ThSiTe (space group I4/mmm) / DFT-r2SCAN / formation energy: -1.01 eV per atom
Li2YBiI6 (space group Pm) / r²SCAN+D4 / formation energy: -1.23 eV per atom
NaAu2In (space group P6_3/mmc) / DFT-r2SCAN / formation energy: -0.32 eV per atom
Cs2Ag2MnTe4 (space group I-4m2) / r²SCAN+rVV10 / formation energy: -0.70 eV per atom
Na2AuBi (space group Cmcm) / r²SCAN+rVV10 / formation energy: -0.43 eV per atom
beta-Ca2SiO4 (space group P21/c) / DFT-HSE06 / formation energy: -3.14 eV per atom [observed: formation enthalpy -2307 kJ/mol (β (larnite), 298 K)]
Li8Tc6O25 (space group P1) / DFT-r2SCAN / formation energy: -1.79 eV per atom
PrMo2Si2C (space group P4/mmm) / DFT-r2SCAN / formation energy: -0.48 eV per atom